Q: What does DFT-LDA give for Cr4AgZnSe8 in I-4m2?
A: The density of states within about 0.4 eV of the Fermi level is 0.339 states/eV per atom, the spin polarisation near the Fermi level is 71.15 % and the largest spin moment on one atom is 3.240 μB.

Task: estimate the DFT-LDA result for Si substituting for Cu in Cu2SnTe3 in Cm (1 in 10).
Answer: density of states within about 0.4 eV of the Fermi level 0.385 states/eV per atom

Q: What does HSE06 hybrid DFT give for a neutral Sn vacancy in Sr3Au2Sn2 in C2/m (28-atom cell)?
A: The density of states within about 0.4 eV of the Fermi level is 0.405 states/eV per atom.

Task: estimate the r2SCAN meta-GGA result for a neutral Y monovacancy in MgYZn4 in P6/mmm (periodic cell with 36 atoms).
Answer: density of states within about 0.4 eV of the Fermi level 0.436 states/eV per atom

Q: What does r²SCAN+rVV10 give for Hf2Au2In in P42/mnm?
A: The density of states within about 0.4 eV of the Fermi level is 0.512 states/eV per atom.

Task: estimate the DFT-LDA result for Bi incorporated on the In sublattice in Sc3In2Te6 in C2/m (1 out of 6).
Answer: density of states within about 0.4 eV of the Fermi level 0.175 states/eV per atom

Q: What does OFR2 give for a neutral Se vacancy (site 1 of 3) in La8As3Se5 in R-3m (32-atom cell)?
A: The density of states within about 0.4 eV of the Fermi level is 0.536 states/eV per atom.

Q: What does r²SCAN+rVV10 give for Bi substituting for Ru in RuO2 in Pa-3 (12.5% Bi)?
A: The density of states within about 0.4 eV of the Fermi level is 0.564 states/eV per atom.

Q: What does r²SCAN+rVV10 give for Mn2Pt9Sn in P4/mmm?
A: The density of states within about 0.4 eV of the Fermi level is 0.646 states/eV per atom, the spin polarisation near the Fermi level is 18.95 % and the largest spin moment on one atom is 4.145 μB.

Q: What does r²SCAN+rVV10 give for Pd incorporated on the Cr sublattice in L12-ordered CrPt3 (with 25% palladium)?
A: The density of states within about 0.4 eV of the Fermi level is 1.155 states/eV per atom, the spin polarisation near the Fermi level is 36.85 %, the net spin moment of the cell is 8.818 μB and the largest spin moment on one atom is 3.139 μB.

Task: estimate the r2SCAN meta-GGA result for a neutral P monovacancy in YCuP in P63/mmc (periodic cell with 24 atoms).
Answer: density of states within about 0.4 eV of the Fermi level 0.506 states/eV per atom

Task: estimate the HSE06+D3(BJ) result for a neutral Hf vacancy (4-fold site) in HfSnS3Te in Cm (24-atom cell).
Answer: density of states within about 0.4 eV of the Fermi level 0.025 states/eV per atom

Task: estimate the DFT (PBEsol) result for Cd substituting for Al in Ti3AlC in R-3m (1 in 7).
Answer: density of states within about 0.4 eV of the Fermi level 0.644 states/eV per atom

Task: estimate the TASK result for Zr6N5 in C2/m.
Answer: density of states within about 0.4 eV of the Fermi level 0.341 states/eV per atom

Task: estimate the v2-sregTM result for a neutral native Pt interstitial in La2ScPt3Si4 in P-4m2 (periodic cell with 30 atoms).
Answer: density of states within about 0.4 eV of the Fermi level 0.421 states/eV per atom

Q: What does DFT-LDA give for Bi incorporated on the Nb sublattice (site 1 of 2) in Ti3Nb2VN6 in Pmm2 (1 out of 8)?
A: The density of states within about 0.4 eV of the Fermi level is 0.464 states/eV per atom.

Task: estimate the DFT (PBEsol) result for a neutral N monovacancy (site 2 of 4) in TaNb2N3 in P-3m1 (periodic cell with 48 atoms).
Answer: density of states within about 0.4 eV of the Fermi level 0.258 states/eV per atom

Task: estimate the r2SCAN meta-GGA result for ZrMoS4 in P-3m1.
Answer: density of states within about 0.4 eV of the Fermi level 0.229 states/eV per atom

Task: estimate the DFT (PBEsol) result for Se incorporated on the Te sublattice (site 1 of 2) in Y8GeAs3Te4 in R-3m (1 out of 8).
Answer: density of states within about 0.4 eV of the Fermi level 0.321 states/eV per atom

Task: estimate the DFT-LDA result for neutral interstitial H in Mo3ReS4Se4 in Pmm2 (periodic cell with 24 atoms).
Answer: density of states within about 0.4 eV of the Fermi level 0.416 states/eV per atom

Q: What does r2SCAN meta-GGA give for F incorporated on the O sublattice in OsOCl2 in Immm (1 out of 9) (remark: doubtful)?
A: The density of states within about 0.4 eV of the Fermi level is 0.252 states/eV per atom.

Q: What does HISS give for a neutral native Sn interstitial in Sn4Bi2P in R-3m (periodic cell with 28 atoms)?
A: The density of states within about 0.4 eV of the Fermi level is 0.309 states/eV per atom.

Task: estimate the HISS result for Y2Pd4CuGa3 in P-4m2.
Answer: density of states within about 0.4 eV of the Fermi level 0.413 states/eV per atom

Task: estimate the DFT (PBEsol) result for Rh substituting for Ni in LaNiO3 in R-3c (12.5% Rh).
Answer: density of states within about 0.4 eV of the Fermi level 0.419 states/eV per atom, spin polarisation near the Fermi level -3.75 %, net spin moment of the cell 1.143 μB and largest spin moment on one atom 0.156 μB